TiCoAgAl (P4mm), Zr substituting for Ti, under -3.6% of biaxial strain in the (001) plane, 1 in 8; DFT (PBEsol); energy of substitution: 0.25 eV
CrMo2NbN4 (P-6m2, No. 187), Mn replacing Cr (Mn_Cr), 1/4 substitution; DFT (PBEsol) (remark: doubtful); energy of substitution: 1.09 eV
cubic antiperovskite Na3OCl, Se replacing Cl (Se_Cl), 1/8 substitution; PET-OMat-S (machine-learned potential); energy of substitution: 1.82 eV
Sc5AlN6 (P2/m), O substituting for N (site 3 of 4), 1 in 12; r2SCAN meta-GGA; energy of substitution: -2.94 eV
Sn4S7Se (R3m, No. 160), Sb replacing Sn (Sb_Sn) (next to 6 S), 1/8 substitution; DFT (PBE); energy of substitution: 0.97 eV
MgZnTe2 (R3m), Ag substituting for Zn (site 1 of 2), 1 in 8; DFT (PBEsol); energy of substitution: 1.30 eV
tungsten diselenide, Bi replacing W (Bi_W) in a sheet, 1/12 substitution; DFT (PBEsol) (remark: doubtful: it includes the strain energy of another functional's geometry); energy of substitution: 4.62 eV
C54 titanium disilicide (Fddd, No. 70), Ta replacing Ti (Ta_Ti), 1/12 substitution; SevenNet-l3i5 (machine-learned potential); energy of substitution: 0.33 eV
SnSiGe2 (R3m), In substituting for Si, 1 in 7; optB86b-vdW (remark: doubtful: it includes the strain energy of another functional's geometry); energy of substitution: -0.04 eV
FeB-type titanium monoboride, Hf replacing Ti (Hf_Ti), 1/16 substitution; r²SCAN+SOC (remark: doubtful: it includes the strain energy of another functional's geometry); energy of substitution: 0.50 eV
Ga13Ge2 (R-3m), Cl substituting for Ga (next to 2 Ge), 1 in 26; PET-MAD-S 1.6 (machine-learned potential); energy of substitution: -1.36 eV
cuprite cuprous oxide, F replacing O (F_O), 1/8 substitution; rSCAN (remark: doubtful: it includes the strain energy of another functional's geometry); energy of substitution: 1.35 eV
demicheleite-(I) (bismuth sulfoiodide), Se replacing S (Se_S), 1/8 substitution; DFT-LDA (remark: doubtful: it includes the strain energy of another functional's geometry); energy of substitution: 0.20 eV
La2Sb2TeS (P4/nmm, No. 129), Se replacing S (Se_S), 1/4 substitution; PET-OMat-S (machine-learned potential); energy of substitution: 0.21 eV
chalcopyrite lithium gallium telluride, Cd replacing Ga (Cd_Ga), 1/10 substitution; DFT (PBEsol); energy of substitution: 0.93 eV
MoTaS4 (P-6m2, No. 187), P replacing S (P_S) (next to 3 Mo), 1/36 substitution; DFT-LDA (remark: doubtful: it includes the strain energy of another functional's geometry); energy of substitution: 1.87 eV